DFT results

We ran vdW-DF-cx on CuInSn2O6 (R3) (uniaxial strain ∥ [11-20]: -1%) and found that its V/N is 12.6 Å³/atom. When TaAl2C2 (P63/mmc) is calculated with PET-OMat-S (machine-learned potential), the V/N is 12.5 Å³/atom.